Computed values

At the HSE level, a (110) film of ThSiO4 (about 13 Å thick, with Se for the outermost O) shows a CBM depth below vacuum of 3.3 eV.
According to DFT-LDA, a palladium dopant on a cobalt site in tetragonal YCo2B2 (I4/mmm) (1 out of 10) (remark: doubtful: it includes the strain energy of another functional's geometry) has an energy of substitution of 0.9 eV.